Simulation summary

formula, symmetry, case, method, result
In3MgBa2, #8, "+1.5% biaxial strain in the (001) plane, other dimensions held", SevenNet-l3i5 (machine-learned potential), lowest zone-centre optic mode frequency (negative when imaginary) 45.16 cm⁻¹
Ag2YSi2, #69, -, PBEsol, cell volume per atom 17.9 Å³/atom
Sc3Au, Pm-3n, -, PET-OMat-S (machine-learned potential), longitudinal acoustic velocity (polycrystalline average) 3.707 km s⁻¹; v_t (polycrystal) 1.398 km s⁻¹; Debye temperature Θ_D from the average sound velocity 170.9 K
PdMoTi2, #123, -, r2SCAN, a-axis lattice constant 3.163 Å; lattice parameter c 6.248 Å; ρ 7.918 g/cm^3; average nearest-neighbor distance 2.707 Å
PbFe2Ti, #225, -, HSE06, cell volume per atom 13.9 Å³/atom
InCdBiCl6, P312, -, PET-OMAD-S (machine-learned potential), shear modulus (VRH average) 5.09 GPa; Young's modulus (Voigt–Reuss–Hill average) 13.93 GPa; C11 31.71 GPa; C12 20.45 GPa; C13 13.31 GPa; C33 16.12 GPa
Sb2Te5, #43, -, r2SCAN, cell volume per atom 45.1 Å³/atom
Cd4SSe2Te, #8, -, r2SCAN, effective mass of electrons 0.10 m_0